According to rev-vdW-DF2//r2SCAN+rVV10, the reaction CF3C2H4SH → C3H4F3S* + H* (by C-H scission) on clean (110) surface of tungsten (surface cell area 1.13 nm²) (remark: not checked against measurements) has a reaction energy with the products still adsorbed and the surface annealed, referenced to the separated reactants of -2.20 eV.